Simulation summary

| Compound | Space group | Functional | Computed direct band gap [eV] |
|---|---|---|---|
| AmCuRaS3 | Cmcm, orthorhombic | HSE06 | 1.75 |